crystal	space group	case	method	remark	result
wurtzite AlN	P6<sub>3</sub>mc, hexagonal	point defect Au<sub>Al</sub>, total spin moment of 3 μB in the +1 charge state and 2 μB in the 0 charge state	HISS	such values missed their lab check	E<sub>em</sub> for electron capture at q = +1 (vertical, if radiative) 4.52 eV; vertical photoionisation energy for electron release from charge state 0 5.66 eV; vertical emission energy for recombination of a valence band hole with the defect in charge state 0 0.96 eV; vertical optical transition energy for hole ionization at q = +1 2.10 eV
alpha-cristobalite SiO<sub>2</sub> (101) surface, single silanol coverage 4.9 /nm²	-	reaction O-Co(iPr-amd)* + H2O + H2O → O-Co(OH)* + HiPr-amd + H2O (co-reactant's ligand exchange; following O-H* + Co(iPr-amd)2 → O-Co(iPr-amd)* + HiPr-amd; the grafted Co is bonded to one O and one OH of the surface; iPr-amd = N,N'-diisopropylacetamidinato), A = 1.63 nm² per surface cell	HSE06-D3(BJ)//r²SCAN+rVV10	not checked against measurements; the reference surface isn't in its lowest form; the reference surface relaxed to a lower form	ΔE<sub>coads</sub>, both molecules before reaction, negative means bound -1.27 eV; E<sub>rxn</sub> (separated products vs. separated reactants) 1.05 eV; reaction energy to the adsorbed product state, referenced to the separated reactants, before desorption -1.30 eV; ΔE<sub>des</sub> for release of both gas-phase products 2.35 eV
Cu_In with added H near the a-HfO<sub>2</sub>/a-In<sub>2</sub>O<sub>3</sub> interface	-	3.2 Å from interface 1 on the amorphous In<sub>2</sub>O<sub>3</sub> side	HSE06 hybrid DFT	one site in one model; shallow levels aren't counted; includes a wider rearrangement of the stack; a more oxidized form may be more stable; its depth differs with its charge	stable charge state at the VBM of amorphous In<sub>2</sub>O<sub>3</sub> 4 e; stable charge state with the Fermi level at the conduction band minimum of a-In<sub>2</sub>O<sub>3</sub> 0.00 e
gaseous WCl5(OtBu)	-	name: (tert-butoxo)pentachlorotungsten	ωB97M-V without VV10//ωB97X-D3(BJ)	not checked against measurements	static isotropic electronic polarizability α<sub>iso</sub> 27.1 Å³
C–O bond scission in CO* to give C* + O* on the Rh(211) surface precovered with 9.4 CO/nm²	-	in-plane cell area 1.07 nm²	RPBE//rev-vdW-DF2	the barrier may be too high, as the path starts above the reactants' lowest state	activation barrier relative to the adsorbed reactant 2.81 eV; E<sub>TS</sub> − E(separately adsorbed products) 1.54 eV; transition-state energy referenced to the vapour-phase reactant 2.06 eV; ΔΔE_TS (covered − clean, each vs. gas phase) 1.74 eV
W(110), with half a layer of O in threefold hollows (2×1), after adsorbing 10.6 F per nm²	-	reaction F(g) → F(surface), 1.13 nm² cell	r²SCAN+rVV10	this method missed its lab check; a rebuilt layer, which a real surface needn't reach	average ΔE of reaction over the coverage range from zero to the present coverage -4.60 eV
interfacial Hf at coincident Mo(001)/TiN(001)	-	solute on an Mo site 1.2 Å from the interface, one per 0.79 nm², 8:9 cell match, 45° rotation, TiN strain -0.7% and -0.7%	r2SCAN meta-GGA	not checked against measurements; an idealized interface, with no sites tried inside the TiN	solute binding energy relative to a substitutional site in bulk Mo, negative if bound -0.44 eV
a-InGaZnO<sub>4</sub> (cooling rate 3 K/ps)	-	O atom (bonded to 1 In, 1 Ga and 1 Zn; 3.00 Å from the defect) at an O vacancy with one H 3.4 Å away (charge -1; as H on metal; the missing O was bonded to 2 Ga and 2 Zn; the metals nearest to the vacant site are Zn at 1.3 Å, Zn at 1.6 Å, Ga at 2.3 Å, In at 2.8 Å and Ga at 3.2 Å)	r2SCAN meta-GGA	not checked against measurements; a learned potential made the glass; it may ionize in a larger cell; metals trap two of the electrons, and in HSE06 such forms are almost never as stable as charge +1; without the cell's charged background, about 0.2 eV higher per unit of positive charge; with the core hole its sign may differ	O 1s binding energy shift in the initial-state approximation, relative to the O mean in the pristine film -0.59 eV; initial-state O 1s core-level binding energy shift relative to the same atom in the defect-free structure -0.29 eV
H-covered cubic TaN(100) at a coverage of 2.6 H atoms/nm², starting from the clean surface	-	reaction 1/2 H2(g) → H(surface), surface area of 0.77 nm² per cell	r²SCAN+rVV10	not checked against measurements; r2SCAN+rVV10's magnetism here may be an artefact; the starting surface has a lower form	average ΔE of reaction over the coverage range from zero to the present coverage -0.45 eV; ΔE<sub>r</sub> averaged over the coverage interval starting at 1.3 nm⁻² and ending at this coverage -0.42 eV
amorphous 2:1:1 indium-gallium-zinc oxide	-	O atom (bonded to 3 In and 1 Ga; 2.92 Å from the defect) at an O vacancy with one H 2.1 Å away (charge -1; as H on metal; the missing O was bonded to 2 In and 1 Ga; the metals nearest to the vacant site are Ga at 1.5 Å, In at 1.7 Å, In at 2.3 Å, Ga at 3.8 Å and In at 3.9 Å)	LAK on r²SCAN geometries	such values missed their lab check; a learned potential made the glass; metals trap two of the electrons, and in HSE06 such forms are almost never as stable as charge +1	¹⁷O quadrupole coupling constant (C_Q) 1.44 MHz
bare RuAl(110)	-	ordered monolayer of the phosphonic acid C11H25O3P (R-PO(OH)2 → RPO3H* + ½ H2, R = undecyl), 3.19 molecules per nm², 2 per cell	optB88-vdW on rev-vdW-DF2 geometries	not checked against measurements; r2SCAN+rVV10's magnetism here may be an artefact	energy change per molecule on reaction of the gas with the uncoated surface (negative if energy is released) -3.27 eV
the aqueous equilibrium [Zr(C5H7O2)(OH)(H2O)4]²⁺ + C5H8O2 ⇌ [Zr(C5H7O2)2(H2O)4]²⁺ + H2O	-	ligand, in any protonation state: acetylacetonate	PBE0-D3(BJ)/SMD//B3LYP-D4 with no outer waters	not checked against measurements, and ωB97M-V/SMD's mean absolute error on binding constants is 9.3 log units	logarithm of the equilibrium constant (log_10 K) at 25 °C 6.4